DFT results

first intermediate in the aqueous cleavage of the Si-Si bond of Si(OH)3-Si(SiH3)(GeH3)2 (a cluster model of SiGe) by OH⁻, 3 further explicit waters, etchant at 1 mol/L, associative path; at this point: adduct | B3LYP-D4/C-PCM | Si(central)–Si(leaving) bond length 2.377 Å
TS2 of Si–Si bond oxidation by H2O2(aq), SiF3–SiH2SiH3 silicon model cluster, 3 further explicit waters, etchant at 1 mol/L, multistep oxidation; at this point: H transfer | B3LYP-D4/C-PCM | Si(central)–Si(leaving) bond length 2.343 Å | unsigned wavenumber of the imaginary mode 411 cm⁻¹